cubic NdSe (100)/cubic YSe (100) / r2SCAN+rVV10 / work of separation: 1.28 J/m^2 / shortest film–substrate distance: 2.86 Å / contact potential difference Φ(NdSe) − Φ(YSe): 0.209 eV
hexagonal InGaO3 (0001)/trigonal MgBr2 (0001) / r2SCAN+rVV10 / work of separation: 0.192 J/m^2 / shortest film–substrate distance: 3.27 Å / potential step due to the interface dipole: 0.165 eV
mullite-type Bi2Al4O9 (100) on a cubic BaSnO3 (110) substrate / r2SCAN+rVV10 with HSE06 band edges / E_v(Bi2Al4O9) - E_v(BaSnO3): 0.108 eV / E_c(Bi2Al4O9) - E_c(BaSnO3): 1.38 eV
face-centered cubic Au (111)/trigonal SrMg2As2 (10-11) interface, fit 3 / r2SCAN+rVV10 with HSE06 band edges (remark: this method failed a lab check: a barrier's change between two metals on one substrate) / electron Schottky barrier: 0.953 eV / hole Schottky barrier: 0.906 eV
Fm-3m Ir(111) on P-3m1 Nd2O2S(0001) / r2SCAN+rVV10 with HSE06 band edges (remark: this method failed a lab check: a barrier's change between two metals on one substrate; 4f levels left out) / electron Schottky barrier: 2.20 eV / hole Schottky barrier: 1.70 eV
cubic RbAu (110) on a cubic Ge (100) substrate, fit 3 / r2SCAN+rVV10 with HSE06 band edges / E_v(RbAu) - E_v(Ge): -0.217 eV / E_c(RbAu) - E_c(Ge): -0.708 eV
Fm-3m NdS(100) on Pnma GeSe(001) / r2SCAN+rVV10 (remark: this method failed a lab check: work of separation) / work of separation: 0.711 J/m^2
face-centered cubic Au (111)/tetragonal ZnSiAs2 (110) interface, fit 2 / r2SCAN+rVV10 with HSE06 band edges (remark: this method failed a lab check: a barrier's change between two metals on one substrate) / electron Schottky barrier: 1.09 eV / hole Schottky barrier: 0.601 eV
single-layer MoSSe (Se side down)/TiSe2 / r2SCAN+rVV10 / unrelaxed separation energy per unit area: 0.285 J/m^2 / interlayer distance: 3.46 Å / contact work function: 5.52 eV / vacuum level change (sheet-covered minus bare surface): 0.545 eV
Au3Ta on amorphous SiO2 / r²SCAN (remark: a learned potential made the glass) / gate electrode EWF: 4.58 eV / separated-electrode WF: 4.67 eV / unrelaxed interfacial separation energy per unit area: 0.275 J/m^2
R-3 SbI3(0001) on R-3m Ge4As2Te7(0001) / r2SCAN+rVV10 / work of separation: 0.272 J/m^2 / shortest film–substrate distance: 4.06 Å / potential step due to the interface dipole: 0.00128 eV
R-3 ZnPdF6(01-12) on R3m InGaZnO4(11-20) / r2SCAN+rVV10 with HSE06 band edges / E_v(ZnPdF6) - E_v(InGaZnO4): -2.56 eV / E_c(ZnPdF6) - E_c(InGaZnO4): -1.65 eV
tetragonal CuAl2 (101)/cubic MgAl2O4 (110) interface / r2SCAN+rVV10 with HSE06 band edges (remark: this method failed a lab check: a barrier's change between two metals on one substrate) / electron Schottky barrier: 3.04 eV / hole Schottky barrier: 4.23 eV
rock-salt NbN (100)/α-Li2O (111) / r2SCAN+rVV10 (remark: this method failed a lab check: work of separation) / work of separation: 0.795 J/m^2
L12 TmIn3 (100)/cubic CaO (100) / r2SCAN+rVV10 (remark: this method failed a lab check: work of separation) / work of separation: 0.761 J/m^2
rhombohedral SmSI (0001)/cubic Ge (111) / r2SCAN+rVV10 / work of separation: 0.236 J/m^2 / shortest film–substrate distance: 3.56 Å / potential step due to the interface dipole: -0.438 eV
body-centered cubic Nb (110)/zircon-type ThSiO4 (110) / r2SCAN+rVV10 (remark: this method failed a lab check: work of separation) / work of separation: 1.71 J/m^2
orthorhombic AlGaN2 (010) [wurtzite (10-10)]/hexagonal GaN (10-10) / r2SCAN+rVV10 / work of separation: 4.11 J/m^2 / shortest film–substrate distance: 1.94 Å / potential step due to the interface dipole: -0.120 eV
P63/mmc NbSe2(0001) on Pnma Rb2ZnCl4(001) / r2SCAN+rVV10 with HSE06 band edges (remark: this method failed a lab check: a barrier's change between two metals on one substrate) / electron Schottky barrier: 4.37 eV / hole Schottky barrier: 1.60 eV
P-43m Cu3VSe4(110) on R3m MoS2(0001) / r2SCAN+rVV10 / work of separation: 0.431 J/m^2 / shortest film–substrate distance: 2.19 Å / potential step due to the interface dipole: 0.0711 eV
orthorhombic CaNb2O4 (010)/hexagonal WSe2 (0001) / r2SCAN+rVV10 / work of separation: 0.730 J/m^2 / shortest film–substrate distance: 2.93 Å / potential step due to the interface dipole: -1.65 eV
hexagonal MoS2 (0001) on a cubic AlAs (111)A substrate, fit 2 / r2SCAN+rVV10 with HSE06 band edges / E_v(MoS2) - E_v(AlAs): -0.516 eV / E_c(MoS2) - E_c(AlAs): -1.05 eV
tetragonal GeO2 (100)/orthorhombic LaYO3 (100) / r2SCAN+rVV10 / work of separation: 1.65 J/m^2 / shortest film–substrate distance: 1.81 Å / potential step due to the interface dipole: 2.62 eV
monoclinic Ga2Se3 (010)/trigonal Si3N4 (10-10) / r2SCAN+rVV10 / work of separation: 1.58 J/m^2 / shortest film–substrate distance: 1.90 Å / potential step due to the interface dipole: 1.02 eV
yellow TlI (010) on a hexagonal MoSe2 (0001) substrate / r2SCAN+rVV10 with HSE06 band edges / E_v(TlI) - E_v(MoSe2): 0.0525 eV / E_c(TlI) - E_c(MoSe2): 0.901 eV
NiGeTeO6 (space group P-31c) / r2SCAN+U / ΔH_f: -1.43 eV atom⁻¹
Pm-3m NdZn(100) on Pnma Bi2S3(100) / r2SCAN+rVV10 (remark: this method failed a lab check: work of separation) / work of separation: 1.99 J/m^2
R-3m Ca2Pt3O8(0001) on R3m MoS2(0001) / r2SCAN+rVV10 with HSE06 band edges / E_v(Ca2Pt3O8) - E_v(MoS2): -0.129 eV / E_c(Ca2Pt3O8) - E_c(MoS2): 1.42 eV
cubic Laves phase NdMg2 (111)/hexagonal WC (10-10), fit 2 / r2SCAN+rVV10 / work of separation: 3.48 J/m^2 / shortest film–substrate distance: 2.22 Å / contact potential difference Φ(NdMg2) − Φ(WC): -2.19 eV
Fm-3m Al(110) on Pm-3m LiTl(110) / r2SCAN+rVV10 / work of separation: 1.41 J/m^2 / shortest film–substrate distance: 2.81 Å / contact potential difference Φ(Al) − Φ(LiTl): 0.646 eV
Pnma GdAlO3(100) on Immm CsS(101) / r2SCAN+rVV10 with HSE06 band edges (remark: 4f levels left out) / E_v(GdAlO3) - E_v(CsS): -1.37 eV / E_c(GdAlO3) - E_c(CsS): 2.76 eV
ZrIn3 (space group No. 139) / r²SCAN / ρ_calc: 8.08 g cm⁻³ / decomposition energy (negative if stable): -7 meV/atom / cohesive energy: 3.56 eV atom⁻¹ / D(E_F): 0.32 per eV per atom